crystal & symmetry & case & theory & remark & result \\
\hline
D019 Ti3In (30-31) surface & P6_3/mmc, hexagonal & - & r²SCAN & - & electron work function 4.18 eV \\
Sc5Pt4Si6 & Immm, orthorhombic & face: (1 0 0) & r²SCAN & - & surface energy of the most stable (100) termination 1.73 J/m^2 \\
CdInPS & R3m, rhombohedral & start: r²SCAN & GW (G₀W₀@r²SCAN) & - & calculated energy band gap 1.64 eV \\
Ce2MgNi2 & P4/mbm & - & r²SCAN & the magnetic order is undecided & total magnetic moment per atom 0.23 Bohr magnetons per atom \\
SrLa2Co3O9 & P-1, triclinic & - & r²SCAN & - & incompressibility 176 GPa \\
ZnH2C4O4 & C2/c, monoclinic & Au_{Zn} center & the study of a defect (r²SCAN, along one configuration coordinate) & - & full width at half maximum of the defect emission at 300 K 0.62 eV; defect electron-phonon coupling strength (Huang-Rhys S) 18.3 \\
GdIrCu & Imma & - & r²SCAN+rVV10 & - & ρ_calc 13.48 g/cm3; decomposition energy ΔE_d (compound minus competing phases) -18 meV atom⁻¹; cohesive energy (E_coh) 5.90 eV/atom; density of states at the Fermi energy 0.47 per eV per atom \\
Ag2InBSe4 & I-4, tetragonal & - & r²SCAN & - & ion-clamped dielectric constant (r²SCAN) 8.19 \\